Computed values

compound, system, theory, remark, "lowest zone-center optical phonon (20-atom cell, no LO-TO splitting) [cm-1]", "highest zone-center optical phonon (20-atom cell, no LO-TO splitting) [cm-1]"
perovskite KTaO3, "(001) film at +1% biaxial strain, space group Amm2", PBEsol, not checked against measurements, 71, 904